First-principles data

rhombohedral ScAlCO (R-3m, No. 166), at 300 K by DFT-r2SCAN => 50% thermal conductivity accumulation frequency at 100 nm grain size 168 1/cm, 90% thermal conductivity accumulation frequency at 100 nm grain size 357 1/cm
Sr3CaS4 (Cmmm), at 300 K by r2SCAN+rVV10 => 50% thermal conductivity accumulation frequency at 100 nm grain size 85 1/cm, 90% thermal conductivity accumulation frequency at 100 nm grain size 165 1/cm